DFT results

TiBaSeS<sub>2</sub> in #20 by DFT-r2SCAN -> interband imaginary permittivity ε″ at 0.5 eV 1.0, interband imaginary permittivity ε″ at 0.75 eV 5.9, interband imaginary permittivity ε″ at 1 eV 9.5, interband imaginary permittivity ε″ at 1.25 eV 3.4, interband imaginary permittivity ε″ at 1.5 eV 2.2, interband imaginary permittivity ε″ at 2 eV 6.6
In<sub>3</sub>Pt<sub>2</sub>PdLa<sub>3</sub> in #189 by DFT-r2SCAN -> interband imaginary permittivity ε″ at 0.5 eV 52, interband imaginary permittivity ε″ at 0.75 eV 27, interband imaginary permittivity ε″ at 1 eV 22, interband imaginary permittivity ε″ at 1.25 eV 26, interband imaginary permittivity ε″ at 1.5 eV 27, interband imaginary permittivity ε″ at 2 eV 18
AgSb<sub>3</sub> in #166 by r2SCAN+rVV10 -> interband imaginary permittivity ε″ at 3 eV 6.9, interband imaginary permittivity ε″ at 5 eV 2.7
Au<sub>4</sub>SrGe<sub>2</sub> in #12 by DFT-r2SCAN -> interband imaginary permittivity ε″ at 0.5 eV 27, interband imaginary permittivity ε″ at 0.75 eV 31, interband imaginary permittivity ε″ at 1 eV 27, interband imaginary permittivity ε″ at 1.25 eV 32, interband imaginary permittivity ε″ at 1.5 eV 27, interband imaginary permittivity ε″ at 2 eV 22
AgIr<sub>2</sub>Y<sub>2</sub> in #71 by DFT-r2SCAN -> interband imaginary permittivity ε″ at 3 eV 17, interband imaginary permittivity ε″ at 5 eV 7.0
Bi<sub>2</sub>GaCa in #129 by r2SCAN+rVV10 -> interband imaginary permittivity ε″ at 3 eV 19, interband imaginary permittivity ε″ at 5 eV 6.3
MoScSi in #62 by DFT-r2SCAN -> interband imaginary permittivity ε″ at 0.5 eV 33, interband imaginary permittivity ε″ at 0.75 eV 25, interband imaginary permittivity ε″ at 1 eV 28, interband imaginary permittivity ε″ at 1.25 eV 27, interband imaginary permittivity ε″ at 1.5 eV 24, interband imaginary permittivity ε″ at 2 eV 24
Pt<sub>3</sub>Rh<sub>5</sub> in #65 by DFT-r2SCAN -> interband imaginary permittivity ε″ at 0.5 eV 115, interband imaginary permittivity ε″ at 0.75 eV 71, interband imaginary permittivity ε″ at 1 eV 56, interband imaginary permittivity ε″ at 1.25 eV 47, interband imaginary permittivity ε″ at 1.5 eV 40, interband imaginary permittivity ε″ at 2 eV 27